Calculated properties

| formula | symmetry | theory | result |
|---|---|---|---|
| LaNi₄P₁₂ | Im3̄ | r2SCAN meta-GGA | N_5d(E_F) of La in states/(eV·La atom) 1.02; N_4f(E_F) of La in states/(eV·La atom) 0.17; N_3d(E_F) of Ni in states/(eV·Ni atom) 0.76; N_3p(E_F) of P in states/(eV·P atom) 0.31 |
| LaAg₃In₂ | C2/m | r2SCAN meta-GGA | N_5d(E_F) of La in states/(eV·La atom) 0.78; N_4f(E_F) of La in states/(eV·La atom) 0.073; N_4d(E_F) of Ag in states/(eV·Ag atom) 0.042; N_5s(E_F) of In in states/(eV·In atom) 0.049; N_5p(E_F) of In in states/(eV·In atom) 0.38 |
| ZrV₂Ru₃ | P4/mmm | r2SCAN meta-GGA | N_4d(E_F) of Zr in states/(eV·Zr atom) 1.09; N_3d(E_F) of V in states/(eV·V atom) 0.79; N_4d(E_F) of Ru in states/(eV·Ru atom) 0.45 |
| La₂CrNi₃As₄ | P4̄m2 | r2SCAN meta-GGA | N_5d(E_F) of La in states/(eV·La atom) 0.27; N_4f(E_F) of La in states/(eV·La atom) 0.072; N_3d(E_F) of Cr in states/(eV·Cr atom) 0.66; N_3d(E_F) of Ni in states/(eV·Ni atom) 0.51; N_4s(E_F) of As in states/(eV·As atom) 0.029; N_4p(E_F) of As in states/(eV·As atom) 0.23 |
| LaPtZn₄ | Pmma | r2SCAN meta-GGA | N_5d(E_F) of La in states/(eV·La atom) 1.18; N_4f(E_F) of La in states/(eV·La atom) 0.15; N_5d(E_F) of Pt in states/(eV·Pt atom) 0.19; N_3d(E_F) of Zn in states/(eV·Zn atom) 0.009 |
| LiV2B6 | P6/mmm | r2SCAN meta-GGA | N_3d(E_F) of V in states/(eV·V atom) 0.94; N_2p(E_F) of B in states/(eV·B atom) 0.10 |
| Ag₂V₃SbS₆ | Amm2 | r2SCAN meta-GGA | N_4d(E_F) of Ag in states/(eV·Ag atom) 0.21; N_3d(E_F) of V in states/(eV·V atom) 1.22; N_5s(E_F) of Sb in states/(eV·Sb atom) 0.031; N_5p(E_F) of Sb in states/(eV·Sb atom) 1.08; N_3p(E_F) of S in states/(eV·S atom) 0.17 |
| HfFeB₂ | Pnma | r2SCAN meta-GGA | N_5d(E_F) of Hf in states/(eV·Hf atom) 0.33; N_3d(E_F) of Fe in states/(eV·Fe atom) 0.64; N_2p(E_F) of B in states/(eV·B atom) 0.084 |
| RhPt₂Ge₄ | R3̄m | r2SCAN meta-GGA | N_4d(E_F) of Rh in states/(eV·Rh atom) 0.45; N_5d(E_F) of Pt in states/(eV·Pt atom) 0.23; N_4s(E_F) of Ge in states/(eV·Ge atom) 0.069; N_4p(E_F) of Ge in states/(eV·Ge atom) 0.26 |
| Ba₂Pd₅Zn₁₂ | R3̄m | r2SCAN meta-GGA | N_5d(E_F) of Ba in states/(eV·Ba atom) 0.88; N_4d(E_F) of Pd in states/(eV·Pd atom) 0.21; N_3d(E_F) of Zn in states/(eV·Zn atom) 0.008 |
| La₂IrGa | P2₁/m | r2SCAN meta-GGA | N_5d(E_F) of La in states/(eV·La atom) 0.71; N_4f(E_F) of La in states/(eV·La atom) 0.10; N_5d(E_F) of Ir in states/(eV·Ir atom) 0.31; N_4s(E_F) of Ga in states/(eV·Ga atom) 0.062; N_4p(E_F) of Ga in states/(eV·Ga atom) 0.79 |
| Ti₂MnPt₂CuGa₂ | P4̄m2 | r2SCAN meta-GGA | N_3d(E_F) of Ti in states/(eV·Ti atom) 0.77; N_3d(E_F) of Mn in states/(eV·Mn atom) 0.91; N_5d(E_F) of Pt in states/(eV·Pt atom) 0.26; N_3d(E_F) of Cu in states/(eV·Cu atom) 0.030; N_4s(E_F) of Ga in states/(eV·Ga atom) 0.029; N_4p(E_F) of Ga in states/(eV·Ga atom) 0.16 |
| AgInSn | Ima2 | r2SCAN meta-GGA | N_4d(E_F) of Ag in states/(eV·Ag atom) 0.066; N_5s(E_F) of In in states/(eV·In atom) 0.15; N_5p(E_F) of In in states/(eV·In atom) 0.32; N_5s(E_F) of Sn in states/(eV·Sn atom) 0.11; N_5p(E_F) of Sn in states/(eV·Sn atom) 0.45 |
| Li₂CdSb | Fm3̄m | r2SCAN meta-GGA | N_4d(E_F) of Cd in states/(eV·Cd atom) 0.004; N_5s(E_F) of Sb in states/(eV·Sb atom) 0.032; N_5p(E_F) of Sb in states/(eV·Sb atom) 0.33 |
| Ba₃Si₂N₂ | P2₁/m | r²SCAN+rVV10 | N_5d(E_F) of Ba in states/(eV·Ba atom) 0.21; N_3p(E_F) of Si in states/(eV·Si atom) 0.26; N_2p(E_F) of N in states/(eV·N atom) 0.099 |
| Sr₂NiIn₂Sn₄ | I4/mmm | r2SCAN meta-GGA | N_4d(E_F) of Sr in states/(eV·Sr atom) 0.32; N_3d(E_F) of Ni in states/(eV·Ni atom) 0.58; N_5s(E_F) of In in states/(eV·In atom) 0.099; N_5p(E_F) of In in states/(eV·In atom) 0.23; N_5s(E_F) of Sn in states/(eV·Sn atom) 0.079; N_5p(E_F) of Sn in states/(eV·Sn atom) 0.38 |